DFT results

Compound, Symmetry, System, Functional, Remark, E_form [eV/atom], experimental value
Ce-Au-Ag-Cu compound Ce₄AuAgCu₂, "Pmmm, #47", -, PET-OMat-S (machine-learned potential), -, -0.20, -
gallium indium phosphide (GaInP₂), "Ima2, #46", -, DFT (PBEsol), -, -0.28, -
Ir-Ga compound Ir₃Ga, "Pm3̄m, #221", -, r2SCAN meta-GGA, -, -0.06, -
hafnium zirconium titanium selenide (HfZrTi₂Se₈), "P2/m, #10", -, PBE+D3(BJ), -, -1.21, -
HgSO₄, "F4̄3m, #216", -, DFT (PBE), -, -0.86, HgSO4 (Pmn21): formation enthalpy = -704.17 kJ/mol (298 K)
Mg₂Hg₄Se₃Te₃, "P3m1, #156", -, DFT (PBEsol), -, -0.45, -
Al₃Te₂S, "P3̄m1, #164", -, DFT (PBEsol), -, -0.30, -
Ge2As2Te5, P3m1, P3m1 order with 14% unlike pairs, DFT-LDA, doubtful: it includes the strain energy of another functional's geometry, -0.03, -